DFT results

| Formula | Symmetry | System | Theory | Remark | Result |
|---|---|---|---|---|---|
| K<sub>2</sub>FeC<sub>4</sub>O<sub>4</sub> | Fddd, no. 70 | C<sub>i</sub><sup>0</sup>, vs. pure elements, 44 atoms/cell | OFR2 | doubtful: it includes the strain energy of another functional's geometry | formation energy E<sub>f</sub> 2.60 eV |
| Ta2Mo | P-3m1 | - | LDA | doubtful: it includes the strain energy of another functional's geometry | formation energy per atom -0.10 eV per atom |
| Zr<sub>3</sub>SSe<sub>5</sub> | P31m, no. 157 | 2D form, 1 layer thick | HSEsol | - | CBM depth below vacuum 5.08 eV |
| BaO (10-10) surface | P6<sub>3</sub>/mmc, no. 194 | 3.9 Å thick film | HSE06+BSE | - | E<sub>b</sub>^exc of the direct-exciton ground state 1.621 eV; energy of the first bright exciton 1.392 eV |
| HfPdGe | P31m, no. 157 | - | GGA-PBEsol | - | DOS near E<sub>F</sub> (about ±0.4 eV) 0.405 states/eV per atom |
| IrRhNi<sub>2</sub>Al<sub>4</sub> (110) surface | P4/mmm, no. 123 | 8.3 Å thick film | HSE | - | calculated bandgap energy 0.00 eV |
| MgCu<sub>2</sub>GeSe<sub>4</sub> (100) surface | I-42m, no. 121 | 11.4 Å thick film | BEEF-vdW | - | CBM depth below vacuum 5.17 eV |
| YScPd<sub>2</sub> | Fm-3m, no. 225 | Y<sub>Sc</sub><sup>0</sup>, vs. pure elements, 32 atoms/cell | r2SCAN+SOC | - | formation energy E<sub>f</sub> 0.00 eV |
| HfTa<sub>2</sub>MoC<sub>3</sub> | R3m, no. 160 | - | GGA-PBEsol | - | formation energy per atom -0.55 eV per atom |
| PdNi<sub>3</sub>B<sub>2</sub> (110) surface | Fmm2, no. 42 | 7.5 Å thick film | vdW-DF | doubtful: it includes the strain energy of another functional's geometry | surface energy 1.54 J m-2 |
| ScBi<sub>2</sub>SbSe<sub>6</sub> | Cm, no. 8 | 2D form, 1 layer thick | rVV10 | doubtful | CBM depth below vacuum 5.03 eV |
| Ni<sub>2</sub>Mo<sub>3</sub>O<sub>8</sub> | P6<sub>3</sub>mc, no. 186 | Bi<sub>Ni</sub> (6-fold site), on 1 of 4 sublattice sites | LDA+U | - | net spin magnetisation per cell 4.999 Bohr magnetons |
| In<sub>5</sub>AlP<sub>4</sub>Sb<sub>2</sub> | P3m1, no. 156 | Sn<sub>Sb</sub> (site 1 of 2), on 1 of 6 sublattice sites | PET-OMat-S+D3(BJ) (machine-learned potential) | - | substitutional energy 0.28 eV |
| Sc<sub>2</sub>NiPtPd<sub>2</sub>ZnCd | I2<sub>1</sub>2<sub>1</sub>2<sub>1</sub>, no. 24 | - | MACE-MPA-0 (machine-learned potential) | - | polycrystalline transverse sound velocity 2.064 km/s; Debye temperature from elastic constants 272.0 K |
| CaTiO<sub>3</sub> (10-11) surface | R-3, no. 148 | 4.4 Å thick film | PBEsol+DMFT | - | largest local d moment surviving at long times in the paramagnet 0.000 Bohr magnetons; largest unscreened (instantaneous) d-shell local moment 1.207 Bohr magnetons |
| Zr<sub>6</sub>GaBi<sub>2</sub> | P-62m, no. 189 | - | GGA-PBEsol | - | C33 146.7 GPa; C44 64.96 GPa; ν<sub>VRH</sub> 0.291; aggregate compressional wave velocity V<sub>P</sub> 4.625 km/s; polycrystalline transverse sound velocity 2.511 km/s; Debye temperature from elastic constants 297.1 K |
| La<sub>2</sub>NiZnO<sub>6</sub> | C2/m, no. 12 | V<sub>O</sub><sup>0</sup> (5-fold site), supercell of 40 atoms | r²SCAN | - | net spin magnetisation per cell 2 Bohr magnetons; maximum atom-resolved spin moment 0.707 Bohr magnetons |
| trirutile Cr<sub>2</sub>TeO<sub>6</sub> | - | - | PBEsol+DMFT | - | largest local d moment surviving at long times in the paramagnet 2.929 Bohr magnetons; largest unscreened (instantaneous) d-shell local moment 3.071 Bohr magnetons |
| LaBrI<sub>2</sub> | Cmcm, no. 63 | 2D form, layer count 2 | rVV10 | - | cleavage energy E<sub>cl</sub> 0.29 J m-2 |
| LaV<sub>6</sub>Sn<sub>6</sub> (10-11) surface | P6/mmm, no. 191 | 8.4 Å thick film | r²SCAN | - | surface energy 1.39 J m-2 |
| Cr<sub>2</sub>Rh<sub>3</sub>Pt<sub>4</sub> (001) surface | C2/m, no. 12 | 15.3 Å thick film | r²SCAN | not the ground state; doubtful | average nearest-neighbour interatomic distance 2.659 Å; film thickness measured between the outermost atomic centers 14.38 Å; shortest interatomic distance 2.604 Å |
| Ca<sub>2</sub>MgPt<sub>2</sub> (100) surface | Immm, no. 71 | 8.6 Å thick film | PET-OMat-S (machine-learned potential) | - | surface energy 0.87 J m-2 |
| ordered In<sub>0.75</sub>Al<sub>0.25</sub>As<sub>0.25</sub>Sb<sub>0.75</sub> | Amm2, no. 38 | S<sub>As</sub>, on 1 of 4 sublattice sites | WC | doubtful: it includes the strain energy of another functional's geometry | substitutional energy -0.25 eV |
| HfAgZn | P-62m | neutral Ag vacancy (next to 2 Ag, 6 Hf and 3 Zn), 27-atom cell | r²SCAN | - | mean outward displacement of first-shell atoms from the defect site -0.065 Å; largest displacement of a host atom 0.187 Å |
| RuCu<sub>2</sub>Al<sub>3</sub> | P4/mmm, no. 123 | V<sub>Al</sub><sup>0</sup> (8-fold site), supercell of 24 atoms | optB88-vdW | doubtful | DOS near E<sub>F</sub> (about ±0.4 eV) 0.278 states/eV per atom |
| Ca<sub>2</sub>YAgSe<sub>4</sub> | P2/m, no. 10 | V<sub>Ca</sub><sup>0</sup> (site 2 of 2), supercell of 32 atoms | HSE | - | calculated max. energy gap near E<sub>F</sub> 0.857 eV; calculated energy gap between occupied and unoccupied states 0.097 eV |
| La8P4Se3 | C2/m | - | GGA-PBEsol | - | incompressibility 69 GPa |
| VMoMn<sub>4</sub> | F-43m, no. 216 | v<sub>Mo</sub><sup>0</sup>, supercell of 24 atoms | r²SCAN | - | DOS near E<sub>F</sub> (about ±0.4 eV) 1.264 states/eV per atom |
| BaCoS<sub>2</sub>O<sub>8</sub> | R-3, no. 148 | - | GGA-PBEsol | doubtful | calculated max. energy gap near E<sub>F</sub> 1.131 eV |
| CsKPdH<sub>2</sub> (110) surface | I4mm, no. 107 | 6.0 Å thick film | HSEsol | - | calculated bandgap energy 2.01 eV |
| TaRu<sub>6</sub>Al<sub>5</sub> | C2/m, no. 12 | Ni<sub>Ru</sub> (next to 7 Al, 6 Ru and 1 Ta), on 1 of 18 sublattice sites | HSE | doubtful: it includes the strain energy of another functional's geometry | substitutional energy -0.28 eV |
| W2IrCo | P4/mmm | neutral Co vacancy, 32-atom cell | GGA-PBEsol | - | DOS near E<sub>F</sub> (about ±0.4 eV) 0.658 states/eV per atom |